We ran r2SCAN+rVV10 on the etch step (*O)SiF3 + HCl(g) → *OH + SiClF3(g) (HCl breaking the last Si-O back bond; once the site has reacted with 2 HF) on amorphous SiO2 with 4.1 OH per nm² (at a site where one Si atom starts bonded to F at 1.56, F at 1.57, F at 1.57, O at 1.60 Å, 1.45 nm² cell) (remark: not checked against measurements; a better way to the gas may need less; one patch of a glass that a learned potential made; one site of one small amorphous model; the surface is metastable, as it has a lower form) and found that its desorption energy of the gaseous product is 0.42 eV. When the etch step *OH + *OH → *O + H2O(g) (H2O forming from OH and a neighbouring OH; once the site has reacted with 2 HF) on amorphous HfO₂ at zero adsorbate coverage (1.19 nm² cell) is calculated with RPBE//r2SCAN+rVV10 (remark: not checked against measurements; a better way to the gas may need less; one patch of a glass that a learned potential made), the desorption energy of the gaseous product is 0.53 eV. When the etch step (*Si)2(*SiCl)Si• + Br2(g) → (*Si)2(*SiCl)SiBr + Br(g) (the dangling bond taking Br from Br2) on dimer-reconstructed Si(100)-(2×1) surface with each dimer atom capped by one Cl (1.18 nm² cell) is calculated with HSE06-D3(BJ)//r2SCAN+rVV10 with a CCSD(T) cluster correction (remark: not checked against measurements), the desorption energy of the gaseous product is 0.14 eV. We ran rev-vdW-DF2//r2SCAN+rVV10 on the reaction O-Zr(C5H5)(NMe2)2* + H2O → O-Zr(C5H5)(NMe2)(OH)* + HNMe2 (co-reactant's ligand exchange; following O-H* + ZrCp(NMe2)3 → O-Zr(C5H5)(NMe2)2* + HNMe2; the grafted Zr is bonded to two O of the surface) on hydroxylated m-ZrO₂(1̄11), OH_br density = 4.5 nm⁻² (br = bridging) (1.33 nm² cell) (remark: not checked against measurements; includes a rearrangement after desorption) and found that its desorption energy of the gaseous product is -0.82 eV. We ran RPBE//r2SCAN+rVV10 on the etch step *NbF2 + *F → NbF3(g) (the Nb is an adatom, and takes F from the terrace) on Nb(110) with 7.3 F per nm² on its terrace (1.23 nm² cell) (remark: not checked against measurements; a structure isn't fully relaxed; the open-shell product is less sure) and found that its desorption energy of the gaseous product (from its lowest adsorbed form found) is 2.09 eV. When the reaction H* + H* → H2(g) (recombinative desorption; both atoms leave one Ge atom) with both atoms from the first of two neighbouring top atoms that aren't dimerised (GeH-H and GeH-H) on hydrogen-covered germanium (001)-2×1 surface with its in-plane lattice parameter changed by −3.0% (2.41 nm² cell) is calculated with RPBE//r2SCAN+rVV10 (remark: not checked against measurements; includes a rearrangement after desorption), the desorption energy of the gaseous product is -0.47 eV. When the reaction H* + H* → H2(g) (recombinative desorption) at neighbouring atoms of two dimers in one row (Si-H and Si-H) on otherwise clean Si(001)-2×1 with one Sn atom in the nearest like top site not bonded to the site (2.36 nm² cell) is calculated with RPBE//r2SCAN+rVV10 (remark: not checked against measurements; a bare dimer is flat rather than buckled in some state; includes a rearrangement after desorption), the desorption energy of the gaseous product is -0.60 eV. We ran ωB97M-V//r2SCAN+rVV10 with a CCSD(T) cluster correction on the reaction BH2* + H* → BH* + H2(g) (elimination from an adsorbed fragment; the group's H leaves with the other site's H) at the two atoms of one dimer (Ge-BH2 and Ge-H) on 2×1-reconstructed Si(001), otherwise H-terminated (2.36 nm² cell) (remark: not checked against measurements; other bonds change too; the surface rearranged as it relaxed) and found that its desorption energy of the gaseous product is 0.03 eV. We ran HSE06-D3(BJ)//r2SCAN+rVV10 on the reaction O-H* + Hf(NMe2)4 → O-Hf(NMe2)3* + HNMe2 (first ligand exchange) on 4H-SiC(0001), with one OH on each top Si atom (0.98 nm² cell) (remark: not checked against measurements; includes a rearrangement after desorption; on the hexagonally stacked one of this polytype's two terraces; other bonds change too) and found that its desorption energy of the gaseous product is -0.57 eV. When the reaction N-H* + SiH(NMe2)3 → N-Si(NMe2)3* + H2 (first ligand exchange) on β-Si₃N₄(0001) surface with 6.0 NH₂/nm² and 6.0 NH/nm² (1.50 nm² cell) is calculated with RPBE//r2SCAN+rVV10 (remark: not checked against measurements; includes a rearrangement after desorption), the desorption energy of the gaseous product is -0.84 eV. We ran rev-vdW-DF2//r2SCAN+rVV10 on the etch step *Ir + *OH + HCl(g) → *Ir-Cl + H2O(g) (HCl turning OH into H2O; once the site has reacted with 1 HCl) on Ir(111), with a quarter layer of O in fcc hollows (2×2) (1.02 nm² cell) (remark: not checked against measurements; a better way to the gas may need less) and found that its desorption energy of the gaseous product is 0.91 eV. We ran RPBE//r2SCAN+rVV10 on the etch step *RhBr2 + *Br → RhBr3(g) (the Rh is an adatom, and takes Br from the terrace) on Rh(111) with 1.0 Br per nm² on its terrace (0.99 nm² cell) (remark: not checked against measurements; its electronic state is in doubt; r2SCAN+rVV10's magnetism here may be an artefact; the open-shell product is less sure; the product is barely a minimum) and found that its desorption energy of the gaseous product is 3.33 eV. We ran HSE06-D3(BJ)//r2SCAN+rVV10 on the reaction O-H* + W(NtBu)2(NMe2)2 → O-W(NtBu)2(NMe2)* + HNMe2 (first ligand exchange) on hydroxylated (0001) surface of α-Al₂O₃ with a bridging OH density of 15.3 nm⁻² (1.37 nm² cell) (remark: not checked against measurements; includes a rearrangement after desorption; other bonds change too) and found that its desorption energy of the gaseous product is -0.90 eV. When the etch step *MoBr3 + *Br → MoBr4(g) (the Mo is an adatom, and takes Br from the terrace) on Mo(110) with its terrace covered by 3.6 Br per nm² (1.12 nm² cell) is calculated with r2SCAN+rVV10 (remark: not checked against measurements; the open-shell product is less sure), the desorption energy of the gaseous product is 6.35 eV. We ran rev-vdW-DF2//r2SCAN+rVV10 on the etch step *Ti + *OH + HF(g) → *Ti-F + H2O(g) (HF turning OH into H2O; once the site has reacted with 1 HF) on bare anatase TiO₂(101) surface (1.16 nm² cell) (remark: not checked against measurements; a better way to the gas may need less) and found that its desorption energy of the gaseous product is 0.73 eV.